Task: estimate the r2SCAN meta-GGA result for a (21-30)-oriented surface of hexagonal IrMn3Ta2 (P63/mmc).
Answer: work function φ 4.07 eV

Task: estimate the r2SCAN meta-GGA result for a (102)-oriented surface of tetragonal MoPa2 (I4/mmm).
Answer: work function φ 3.44 eV

Q: What does r2SCAN meta-GGA give for a (013)-oriented surface of monoclinic Ta2N3 (P21/m)?
A: The work function φ is 4.28 eV.

Q: What does r2SCAN meta-GGA give for a (112)-oriented surface of tetragonal Ir2FeU (P4/mmm)?
A: The work function φ is 3.59 eV.

Q: What does r2SCAN meta-GGA give for the (0001) surface of CsAg (R-3m)?
A: The work function φ is 1.93 eV.

Task: estimate the r2SCAN meta-GGA result for the (210) surface of orthorhombic MnNiGe (Pnma).
Answer: work function φ 4.76 eV

Task: estimate the r2SCAN meta-GGA result for a (100)-oriented surface of monoclinic PuSb3 (C2/m).
Answer: work function φ 4.10 eV

Q: What does r2SCAN meta-GGA give for the (111) surface of ZrPd (Cmcm)?
A: The work function φ is 3.92 eV.

Q: What does r2SCAN meta-GGA give for the (211) surface of FeB-type YCu (Pnma)?
A: The work function φ is 3.32 eV.

Task: estimate the r2SCAN meta-GGA result for a (510)-oriented surface of monoclinic Sc5Se2 (C2/c).
Answer: work function φ 3.25 eV

Task: estimate the r2SCAN meta-GGA result for a (201)-oriented surface of monoclinic PtIrLa3 (C2/m).
Answer: work function φ 2.50 eV

Q: What does r2SCAN meta-GGA give for a (012)-oriented surface of orthorhombic RuCa2BaO5 (Immm)?
A: The work function φ is 2.56 eV.

Task: estimate the r2SCAN meta-GGA result for a (100)-oriented surface of tetragonal Ga5Ti2Zr (I4/mmm).
Answer: work function φ 4.16 eV

Q: What does r2SCAN meta-GGA give for a (110)-oriented surface of orthorhombic ReWB (Fmmm)?
A: The work function φ is 4.37 eV.

Q: What does r2SCAN+rVV10 give for a (11-20)-oriented surface of hexagonal Zr2Pa (P-6m2)?
A: The work function φ is 4.02 eV.

Q: What does r2SCAN meta-GGA give for a (213)-oriented surface of tetragonal ZnPd3 (I4/mmm)?
A: The work function φ is 4.78 eV.